Simulation summary

When monoclinic Ca5B3O9F (Cm) is calculated with DFT (r2SCAN), the per-atom electron population of the occupied B(2p) states is 1.1, the B 2p-band center vs. VBM (occupied states) is -4.06 eV, the per-atom electron population of the occupied O(2p) states is 5.1, the O 2p-band center vs. VBM (occupied states) is -2.40 eV, the per-atom electron population of the occupied F(2p) states is 5.8 and the F 2p-band center vs. VBM (occupied states) is -4.12 eV.
We ran DFT (r2SCAN) on triclinic Ba2As6O11 (P1) and found that its per-atom electron population of the occupied O(2p) states is 5.0 and its O 2p-band center vs. VBM (occupied states) is -3.13 eV.